Simulation summary

At the GGA-PBE level, ZrTi3Si2Ge2 in Pm (-1% biaxial strain in the (001) plane) shows a density of states within about 0.2 eV of the Fermi level of 0.392 states/eV per atom. At the GGA-PBE level, a sheet of TaSe2 (-0.75% uniaxial strain along a shortest lattice vector) shows a density of states within about 0.2 eV of the Fermi level of 0.807 states/eV per atom, an energy relative to the unstrained cell of 0.574 meV/atom and a uniaxial stress, positive in tension of -0.677 N/m. At the r²SCAN level, ZrNbAg2 in Amm2 shows a density of states within about 0.2 eV of the Fermi level of 0.872 states/eV per atom and a mean Fermi velocity of 3.472 10⁵ m/s. According to GGA-PBE, PtFe6Ge in P4/mmm, No. 123 (-1.6% uniaxial strain along [001]) has a density of states within about 0.2 eV of the Fermi level of 0.757 states/eV per atom, a spin polarisation near the Fermi level of -31.23 %, a largest spin moment on one atom of 2.612 μB, an energy relative to the unstrained cell of 0.438 meV/atom and a uniaxial stress, positive in tension of -0.758 GPa. At the GGA-PBEsol level, Co7Fe in P4/mmm, No. 123 shows a density of states within about 0.2 eV of the Fermi level of 1.100 states/eV per atom, a spin polarisation near the Fermi level of -70.31 % and a largest spin moment on one atom of 2.551 μB. According to GGA-PBEsol, PdTi3Si4 in Pm, No. 6 (+2% biaxial strain in the (001) plane) has a density of states within about 0.2 eV of the Fermi level of 0.680 states/eV per atom, an energy relative to the unstrained cell of 6.423 meV/atom and a mean in-plane stress, positive in tension of 3.748 GPa. According to PW91, NiCoFe2 in Pmmm, No. 47 has a density of states within about 0.2 eV of the Fermi level of 0.927 states/eV per atom, a mean Fermi velocity of 3.129 10⁵ m/s, a spin polarisation near the Fermi level of -60.04 % and a largest spin moment on one atom of 2.560 μB. According to r²SCAN, Au in Fm-3m (at 5 GPa) has a density of states within about 0.2 eV of the Fermi level of 0.266 states/eV per atom and a mean Fermi velocity of 14.35 10⁵ m/s. According to GGA-PBE, Ni3PdSiGe3 in Pm, No. 6 (+3.38% shear strain between [001] and [010]) has a density of states within about 0.2 eV of the Fermi level of 0.312 states/eV per atom. According to BLYP, Bi2SnSr in I4/mmm, No. 139 (+1.6% uniaxial strain along [110], other dimensions held) (remark: doubtful: it relaxed to a cell whose proportions differ from the given one's by over 8%) has a density of states within about 0.2 eV of the Fermi level of 0.431 states/eV per atom, an energy relative to the unstrained cell of 1.137 meV/atom and a uniaxial stress, positive in tension of 0.588 GPa. According to GGA-PBEsol, GeSb2Se2Te2 in R3m, No. 160 (remark: doubtful) has a density of states within about 0.2 eV of the Fermi level of 0.192 states/eV per atom. According to PBE+D4, Mg4As2Te in P4/mmm has a density of states within about 0.2 eV of the Fermi level of 0.434 states/eV per atom. At the GGA-PBE level, ZrHfN2 in P4/mmm, No. 123 (-0.5% uniaxial strain along [110]) shows a density of states within about 0.2 eV of the Fermi level of 0.319 states/eV per atom, a mean Fermi velocity of 9.815 10⁵ m/s, an energy relative to the unstrained cell of 0.546 meV/atom and a uniaxial stress, positive in tension of -2.622 GPa. At the optB88-vdW level, Ni6GaSi in P4/mmm (+1% uniaxial strain along [110]) shows a density of states within about 0.2 eV of the Fermi level of 0.921 states/eV per atom. According to GGA-PBE, NiAs-type MoN in P63/mmc has a density of states within about 0.2 eV of the Fermi level of 0.484 states/eV per atom and a mean Fermi velocity of 6.759 10⁵ m/s. According to GGA-PBEsol, NbHf2TiSi4 in Pmmm, No. 47 (+3.6% shear strain between [010] and [001]) has a density of states within about 0.2 eV of the Fermi level of 0.524 states/eV per atom, an energy relative to the unstrained cell of 0.424 meV/atom and a shear stress of 0.352 GPa. At the GGA-PBEsol level, RhLaGe3 in I4mm, No. 107 (+3% biaxial strain in the (110) plane, other dimensions held) shows a density of states within about 0.2 eV of the Fermi level of 0.324 states/eV per atom, an energy relative to the unstrained cell of 24.71 meV/atom and a mean in-plane stress, positive in tension of 6.420 GPa. According to optB88-vdW, MoReSe4 in Cm has a density of states within about 0.2 eV of the Fermi level of 0.482 states/eV per atom. At the MS2 level, CdSnSe2 in P4/mmm, No. 123 shows a density of states within about 0.2 eV of the Fermi level of 0.188 states/eV per atom. At the GGA-PBEsol level, AgNiAu2 in F-43m, No. 216 (remark: doubtful) shows a density of states within about 0.2 eV of the Fermi level of 0.531 states/eV per atom. According to LDA, ReWSSe3 in P3m1, No. 156 has a density of states within about 0.2 eV of the Fermi level of 0.460 states/eV per atom. At the TPSS level, MoCoAl4 in R-3m shows a density of states within about 0.2 eV of the Fermi level of 0.554 states/eV per atom. According to LDA (VWN), CdHgSb in F-43m, No. 216 has a density of states within about 0.2 eV of the Fermi level of 0.545 states/eV per atom and a mean Fermi velocity of 8.518 10⁵ m/s. According to WC, Al2AsSb in P4/mmm (on the lattice of Al2PSb) has a density of states within about 0.2 eV of the Fermi level of 0.493 states/eV per atom and a mean Fermi velocity of 6.464 10⁵ m/s.